LuYO3 (space group P63/mmc)
functional: DFT-r2SCAN
bulk elastic modulus: 152 GPa

GaN (11-20) (P63mc) contacted by ZrW2 (100) (Fd-3m)
functional: r²SCAN+rVV10 with HSE06 band edges
remark: this method failed a lab check: a barrier's change between two metals on one substrate
electron barrier height: 0.819 eV
hole barrier height: 2.38 eV

ZrO2 (101) (P42/nmc) with a CaSO4 (100) (Cmcm) overlayer
functional: r²SCAN+rVV10
work of separation: 1.06 J/m²
minimum distance across the interface d_min: 2.18 Å
interface dipole barrier: 0.0698 eV

SrS (100) (Fm-3m) grown on CuInTe2 (110) (I-42d)
functional: r²SCAN+rVV10 with HSE06 band edges
valence band lineup (film measured from the substrate): -1.48 eV
conduction band lineup (film measured from the substrate): 1.10 eV

NiSi/Si (111) Schottky contact
functional: r²SCAN with HSE06 band edges
electron barrier height: 0.597 eV
hole barrier height: 0.522 eV
experiment: NiSi on Si: Schottky barrier for electrons = 0.65 eV (n-type, local NiSi spikes in junction), Schottky barrier for holes = 0.4 eV (p-type, optical barrier height)

As2Te3 (100) (C2/m) contacted by PrMg (100) (Pm-3m)
functional: r²SCAN+rVV10 with HSE06 band edges
remark: this method failed a lab check: a barrier's change between two metals on one substrate; 4f levels left out
electron barrier height: 0.499 eV
hole barrier height: 0.166 eV

ZnTe (100) (F-43m) with a W (100) (Im-3m) overlayer, lattice match 2
functional: r²SCAN+rVV10
remark: this method failed a lab check: work of separation
work of separation: 2.38 J/m²

Ag0.5K0.5NbO3/KTaO3 heterojunction, (001) orientation, at the in-plane lattice constant of KTaO3
functional: a dielectric-dependent hybrid + SOC
valence band lineup (first layer measured from the second layer): 0.463 eV
calculated bandgap of the first layer: 2.71 eV
calculated bandgap of the second layer: 3.77 eV

Fm-3m Rh(100) on Fm-3m LuS(100)
functional: r²SCAN+rVV10
work of separation: 3.71 J/m²
minimum distance across the interface d_min: 2.87 Å
work function difference (film minus the substrate): 2.78 eV

Fm-3m Ni(100) on Fm-3m NaF(100)
functional: r²SCAN+rVV10 with HSE06 band edges
remark: this method failed a lab check: a barrier's change between two metals on one substrate
electron barrier height: 3.81 eV
hole barrier height: 5.03 eV

P4/mmm Sr2Nb5O9(001) on Fm-3m SrO(100)
functional: r²SCAN+rVV10 with HSE06 band edges
remark: this method failed a lab check: a barrier's change between two metals on one substrate
electron barrier height: 1.28 eV
hole barrier height: 3.49 eV

Fm-3m TaC(100) on Fm-3m Pb(111), fit 2
functional: r²SCAN+rVV10
work of separation: 1.07 J/m²
minimum distance across the interface d_min: 2.69 Å
work function difference (film minus the substrate): -0.0436 eV

I4/mmm In(110) on P21/c HfO2(10-1), fit 3
functional: r²SCAN+rVV10 with HSE06 band edges
remark: this method failed a lab check: a barrier's change between two metals on one substrate
electron barrier height: 1.88 eV
hole barrier height: 3.79 eV

AlSb (111)A (F-43m) contacted by Ti2O (0001) (P-3m1), lattice match 2
functional: r²SCAN+rVV10 with HSE06 band edges
remark: this method failed a lab check: a barrier's change between two metals on one substrate
electron barrier height: 0.698 eV
hole barrier height: 0.857 eV

MgAl2O4 (111) (Fd-3m) grown on GaN (11-20) (P63mc)
functional: r²SCAN+rVV10 with HSE06 band edges
valence band lineup (film measured from the substrate): -0.752 eV
conduction band lineup (film measured from the substrate): 3.32 eV

Bi2Se3O10 (100) (C2/c) with a Si (100) (Fd-3m) overlayer
functional: r²SCAN+rVV10
work of separation: 1.98 J/m²
minimum distance across the interface d_min: 1.64 Å
interface dipole barrier: -0.684 eV

BePtTi2 (space group Pmmn, orthorhombic)
functional: DFT-r2SCAN
remark: the magnetic order is undecided
magnetic moment per atom: 0.0 μB per atom

LiO (0001) (P63/mmc) with a GaN (10-10) (P63mc) overlayer
functional: r²SCAN+rVV10
work of separation: 1.45 J/m²
minimum distance across the interface d_min: 1.86 Å
interface dipole barrier: 3.05 eV

Si2N2O (100) (Cmc21) with a GdScO3 (110) (Pnma) overlayer
functional: r²SCAN+rVV10
minimum distance across the interface d_min: 1.62 Å

La3TaO7 (001) (Cmcm) grown on SrTiO3 (110) (Pm-3m)
functional: r²SCAN+rVV10 with HSE06 band edges
valence band lineup (film measured from the substrate): -0.287 eV
conduction band lineup (film measured from the substrate): 1.31 eV

Y2Ti2O7 (110) (Fd-3m) with a Pt (111) (Fm-3m) overlayer
functional: r²SCAN+rVV10
minimum distance across the interface d_min: 2.04 Å
interface dipole barrier: 1.56 eV

WC-type CTa
functional: DFT-r2SCAN
formation enthalpy: -0.3 eV per atom
experiment: CTa (cubic face-centered, Fm-3m): formation enthalpy = -34 kcal/mol

Ge0.0625Si0.9375/Ge0.75Si0.25 heterojunction, (001) orientation, at the in-plane lattice constant of Si0.625Ge0.375
functional: HSE06 + SOC
conduction band lineup (second layer measured from the first layer): 0.461 eV
valence band lineup (first layer measured from the second layer): -0.563 eV
calculated bandgap of the first layer: 0.892 eV
calculated bandgap of the second layer: 0.790 eV

Pca21 ZrO2(100) on Fm-3m PbTe(100)
functional: r²SCAN+rVV10 with HSE06 band edges
valence band lineup (film measured from the substrate): -3.43 eV
conduction band lineup (film measured from the substrate): 1.68 eV